Q: What does GW (G0W0@r²SCAN) give for Ca₅MgTe₅S (Cm, monoclinic)?
A: The theoretical E_gap is 3.16 eV.

Task: estimate the HSEsol result for Mo₄AlGeC₂ (P6̄m2, hexagonal) (+2.4% biaxial strain in the (10-10) plane, other dimensions held).
Answer: theoretical E_gap 0.00 eV